Calculated properties

Formula & Case & Functional & Remark & Electronic reaction energy [eV] & Reaction free energy with each gas at 1 bar (200 °C) [eV] & Reaction free energy with each gas at 1 bar (300 °C) [eV] & Reaction free energy with each gas at 1 bar (400 °C) [eV] \\
\hline
overall ALD reaction MoF6(g) + 3 CH3OH(g) → Mo(s) + 3 HCHO(g) + 6 HF(g) & - & r²SCAN+rVV10//rev-vdW-DF2 & this method missed its lab check, putting depositions too far uphill & 5.54 & 1.76 & 1.07 & 0.37 \\
reaction Ir(C2H4)2Cp(g) + 37/2 O3(g) → Ir(s) + C2H4(g) + 7 CO2(g) + 37/2 O2(g) + 9/2 H2O(g) & - & r²SCAN+rVV10//rev-vdW-DF2 & this method missed its lab check, putting depositions too far uphill & -72.39 & -80.04 & -81.70 & -83.32 \\
the reaction Ru(C6H6)(chd)(g) + 5/2 (CH3)3CNH2(g) → Ru(s) + 39/4 C2H4(g) + 5/2 HCN(g) & chd: 1,3-cyclohexadiene & rev-vdW-DF2 & this method missed its lab check, putting depositions too far uphill & 10.72 & 2.74 & 1.26 & -0.19 \\
reaction Rh(acac)(CO)2(g) + 5/2 H2(g) → Rh(s) + 4 CO(g) + 3 CH4(g) & acac: acetylacetonate & r²SCAN+rVV10//rev-vdW-DF2 & this method missed its lab check, putting depositions too far uphill & 1.31 & -1.31 & -1.86 & -2.39 \\
the reaction Ni(acac)2(g) + 4 SiH2Cl2(g) → NiSi2(s) + 2 CH3C(O)CHCCH2(g) + 2 SiCl2(g) + H2(g) + 4 HCl(g) + 2 H2O(g) & acac: acetylacetonate & optB88-vdW//rev-vdW-DF2 & this method missed its lab check, putting depositions too far uphill & 8.47 & 3.74 & 2.82 & 1.91 \\
reaction MoI4(gas) + 6 SiH2I2(gas) ⟶ MoSi2(solid) + 4 SiI4(gas) + 6 H2(gas) & - & r²SCAN+rVV10//rev-vdW-DF2 & this method missed its lab check, putting depositions too far uphill & -3.09 & -3.96 & -4.11 & -4.27 \\
reaction Co(CO)3(NO)(g) + 2 SiH3N(CH3)2(g) → CoSi2(s) + CH3NCH2(g) + HCN(g) + 4 CO(g) + 6 H2(g) + 1/2 N2(g) & - & rev-vdW-DF2 & this method missed its lab check, putting depositions too far uphill & 4.53 & -2.38 & -3.58 & -4.79 \\